Calculated properties

Within HISS, the (11-20) surface of MgZn2P2 (space group P-3m1) (d_slab = 3.9 Å) is found to have a computed smallest direct gap of 2.469 eV. K incorporated on the Bi sublattice (KBi) (site 2 of 2) in BiTaO4 (space group P-1) (substituted fraction x = 1/4) was studied in MACE-MPA-0+D3(BJ) (machine-learned potential), where its substitution energy equals 1.45 eV. The (100) surface of RhGaO4 (space group I41md) (9.5 Å film) was studied in OFR2, where its work function Φ equals 6.76 eV. Within r2SCAN-L, Ag incorporated on the Mg sublattice (AgMg) in BaCa4Mg (space group P4/mmm) (substituted fraction x = 1/4) is found to have a N(E) within ~0.4 eV of E_F of 1.205 states/eV per atom.